- orthorhombic PbV<sub>3</sub>C (Cmcm, No. 63): DFT-LDA calculated band gap 0.0 eV
- U2PtC2 (I4/mmm): DFT (PBEsol) density of states within about 0.2 eV of the Fermi level 1.770 states/eV per atom, spin polarisation near the Fermi level 65.64 %, shear modulus (Hill average) 55.39 GPa, Young's modulus (Hill average) 151.2 GPa, elastic constant C11 231.2 GPa, elastic constant C12 174.3 GPa
- monoclinic C<sub>2</sub>Cl<sub>6</sub>Zn (P2<sub>1</sub>/c, No. 14), at 2 GPa: DFT-LDA volume 20 Å³ per atom
- tetragonal VTaP<sub>2</sub>O<sub>10</sub> (P4mm, No. 99): r2SCAN meta-GGA median energy of the optical transitions 6.704 eV
- HfOS (P213), -3% uniaxial strain along [001]: PET-OMat-S (machine-learned potential) energy relative to the unstrained cell 6.375 meV/atom, uniaxial stress, positive in tension -4.315 GPa
- tetragonal Al<sub>2</sub>Ta<sub>2</sub>Ti (P4/mbm, No. 127): DFT (PBEsol) elastic constant C33 233.4 GPa, elastic constant C44 143.4 GPa, Poisson's ratio (Hill average) 0.234, longitudinal speed of sound in a polycrystal 5.678 km/s, transverse speed of sound in a polycrystal 3.346 km/s, elastic Debye temperature 433.2 K
- orthorhombic V<sub>2</sub>WC (Cmcm, No. 63): PET-OMat-S (machine-learned potential) bulk modulus 292 GPa
- Nb6WPd (I4/mmm): HSE06 hybrid DFT (remark: without LO-TO splitting) top optical phonon 248 cm⁻¹